Computed values

[r2SCAN+rVV10] α-cristobalite SiO2(101) with a surface NH2 density of 4.9 nm⁻², etch step (*O)2Si(OH)2 + H2O(g) + H2O(g) → (*O)Si(OH)3 + *OH + H2O(g) (H2O breaking the Si-O back bond, with a second H2O as the proton's relay; once the site has reacted with 1 H2O), 1.63 nm² cell (remark: the surface is metastable, as it has a lower form): vacuum-referenced highest occupied eigenvalue of the slab prior to the step = -6.30 eV, lowest unoccupied level of the slab relative to the vacuum level before reaction = -0.76 eV, change in surface-normal dipole per cell at the TS vs. the pre-reaction surface (outward positive) = 0.26 e Å
[r2SCAN+rVV10] Si(100)-(2×1):H (one H per dimer atom), reaction Si-H* + SiMe3(NHSiMe3) → Si-NHSiMe3* + SiHMe3 (ligand's swap with surface hydrogen), 1.18 nm² cell (remark: its k-points omit Γ, so the gap may be too wide): position of the slab's highest filled level on the vacuum scale prior to the reaction step = -5.25 eV, slab LUMO energy relative to vacuum before the reaction step = -3.56 eV, slab HOMO energy vs. vacuum after reaction (any gas-phase product removed) = -4.84 eV
[r2SCAN+rVV10] amorphous Si3N4 slab bearing 4.3 NH2 and 4.3 NH per square nanometer of surface, etch step (*N)SiF3 + HF(g) + NH3(g) → *NH + NH3(g) + SiF4(g) (HF breaking the last Si-N back bond, with NH3 as the proton's relay; once the site has reacted with 2 HF), at the Si that starts bonded to F at 1.58, F at 1.58, F at 1.58 and N at 1.67 Å, whose 1.67 Å bond breaks, 1.16 nm² cell (remark: one patch of a glass that a learned potential made; one site of one small amorphous model; the surface is metastable, as it has a lower form): vacuum-referenced highest occupied eigenvalue of the slab prior to the step = -5.13 eV, lowest unoccupied level of the slab relative to the vacuum level before reaction = -1.17 eV
[r2SCAN+rVV10] adsorbate-free Si0.5Ge0.5(100)-p(2×2) (buckled dimers), etch step (*Ge)2(*SiF)GeF → (*Ge)2GeF2 + *Si (F moving from its neighbour; once the site has reacted with 1 F2), 1.22 nm² cell (remark: its k-points omit Γ, so the gap may be too wide; one random arrangement of the alloy): vacuum-referenced highest occupied eigenvalue of the slab prior to the step = -5.73 eV, lowest unoccupied level of the slab relative to the vacuum level before reaction = -5.07 eV